When the reaction O-H* + Hf(NMe2)4 → O-Hf(NMe2)3* + HNMe2 (Hf(NMe2)4 = tetrakis(dimethylamido)hafnium) at a full inhibitor layer of acetic acid (bound by AcOH + OH* → C2H3O2* + H2O; 3.8 per nm²), less one molecule per cell, on disordered RuO2 layer on Ru(0001), with 3.8 OH per nm² (a model of ruthenium's native oxide) (1.57 nm² cell, gas at 10 Pa) is calculated with transition-state theory on optB88-vdW//r2SCAN+rVV10 (remark: not checked against measurements; from a constrained structure, not a true saddle; its electronic state is in doubt; one patch of a glass that a learned potential made; other bonds change too; the reference layer relaxed to a lower form; with estimated vibrations), the base-10 logarithm of the per-site net rate in s⁻¹ at 150 °C, assuming no competing reactions is 4.1, the base-10 logarithm of the per-site net rate in s⁻¹ at 250 °C, assuming no competing reactions is 4.1 and the base-10 logarithm of the per-site net rate in s⁻¹ at 350 °C, assuming no competing reactions is 4.0.